DFT results

- SmTlS$_2$ [No. 166], carriers: both: PBEsol, with HSE06's band energies size of the Seebeck coefficient with 10¹⁸ holes per cm³, by that model 330 μV/K, acoustic phonons' share of the holes' resistance, to the nearest 5% 0.0 %, holes' density-of-states mass on HSE06's bands 0.35 mₑ, ambipolar mobility 21 cm²/(V s)